NH3 adsorbed on the (0001) face of ruthenium already covered with 1.9 cyclopentadienyl ligands per square nanometer, 1.59 nm² cell
functional: r2SCAN+rVV10//rev-vdW-DF2
remark: the same calculation in rev-vdW-DF2 missed its lab check on clean surfaces; the clean surface's cell may differ in width
shift in adsorption energy vs. the clean surface (positive if weaker): 0.37 eV

Al(C2H5)3 on Cp-covered NiAl(110) (mixed Al/Ni termination, initially 3.0 Cp ligands per nm²), 1.64 nm² cell
functional: rev-vdW-DF2
remark: this method missed its lab check on clean surfaces; the clean surface's cell may differ in width; it binds differently on the clean surface
shift in adsorption energy vs. the clean surface (positive if weaker): 0.26 eV